Computed values

PBEsol predicts that monoclinic CaCdF4 in C2/m has a shortest distance between two atoms of 2.338 Å.
PBE predicts that GeSiN2O in Cc has a shortest distance between two atoms of 1.637 Å.
LDA predicts that monoclinic TaNSe in P2_1/c has a shortest distance between two atoms of 2.031 Å.
PBEsol predicts that alpha-NaVO3 in C2/c has a shortest distance between two atoms of 1.635 Å.
PBEsol gives monoclinic HfNiGeSi in P2_1/m a shortest distance between two atoms of 2.293 Å.
PBEsol predicts that monoclinic CuAl6 in C2/m has a shortest distance between two atoms of 2.681 Å.
PBEsol gives Au3Cd2 in C2/m a shortest distance between two atoms of 2.875 Å.
PBEsol gives monoclinic aluminum niobate a shortest distance between two atoms of 1.795 Å.
PBE gives monoclinic Sc2TiSiO7 in Cm a shortest distance between two atoms of 1.635 Å.
PBE gives monoclinic IrPtSi2 in P2_1/m a shortest distance between two atoms of 2.409 Å.
PBEsol gives monoclinic SiGe2N4 in P2_1/m a shortest distance between two atoms of 1.730 Å.
r2SCAN gives monoclinic SnPb2Mg3Se6 in C2/m a shortest distance between two atoms of 2.770 Å.
PBE gives TaReSi4 in C2/m a shortest distance between two atoms of 2.635 Å.
PBEsol gives Ga5AlP6 in Cm a shortest distance between two atoms of 2.354 Å.
LDA predicts that monoclinic Hf2Ta3 in C2/m has a shortest distance between two atoms of 2.787 Å.
PBEsol gives Co2SbAsSe2 in P21 a shortest distance between two atoms of 2.340 Å.
PBEsol gives Sc2AlN3 in C2/c a shortest distance between two atoms of 2.084 Å.
PBEsol predicts that Te8S in C2 has a shortest distance between two atoms of 2.524 Å.
PBEsol predicts that the (110) surface of CoAg in P4/nmm (3.9 Å film) (remark: doubtful) has a shortest distance between two atoms of 2.201 Å.
r2SCAN predicts that monoclinic GaAlS3 in C2/m has a shortest distance between two atoms of 2.245 Å.
PBE predicts that Mg4PdZn in C2/m has a shortest distance between two atoms of 2.753 Å.
PBE gives NaAg4Br5 in C2/m a shortest distance between two atoms of 2.890 Å.
PBE gives monoclinic ordered Mg0.5Zn0.5 in C2/m a shortest distance between two atoms of 2.690 Å.
PBE predicts that monoclinic silica in Cc has a shortest distance between two atoms of 1.617 Å.